Computed values

- ErAuGe [P6₃mc]: r2SCAN meta-GGA (remark: 4f moments left out) magnetic moment 0.00 μB/atom
- Y5HfRh6 [Immm]: r2SCAN meta-GGA magnetic moment 0.00 μB/atom
- Pb3CuGe5O14 [C2/c]: r2SCAN meta-GGA (remark: the magnetic order is undecided) magnetic moment 0.04 μB/atom
- KIn₅S₈ [C2/m]: r2SCAN+rVV10 magnetic moment 0.00 μB/atom
- CdZr₄N₃ [P6₃/mmc]: r2SCAN meta-GGA magnetic moment 0.00 μB/atom
- BaGa₂O₃S [Imm2]: r2SCAN meta-GGA magnetic moment 0.00 μB/atom
- CuAu-ordered copper aluminum diselenide [P-4m2]: r2SCAN meta-GGA magnetic moment 0.00 μB/atom
- ZnPdPt₂O₆ [Cmmm]: r2SCAN meta-GGA magnetic moment 0.00 μB/atom
- Rh2Al [Pnma]: r2SCAN meta-GGA magnetic moment 0.00 μB/atom
- IrNb₁₅N₁₆ [Fmm2]: r2SCAN meta-GGA magnetic moment 0.00 μB/atom
- CeHf₇O₁₆ [P1]: r2SCAN meta-GGA magnetic moment 0.00 μB/atom
- Tb₂Ir₂Pb [C2/c]: r2SCAN meta-GGA (remark: 4f moments left out) magnetic moment 0.00 μB/atom